DFT results

Task: estimate the r²SCAN result for interstitial ruthenium in m-hafnium oxide (net spin 1 μB at charge -1 and 0 μB at charge -2) (remark: one charge is never the lowest (negative U); the host also self-traps holes; such energies were too low in their lab check).
Answer: vertical luminescence energy for valence-band hole capture, initial defect charge -2 2.92 eV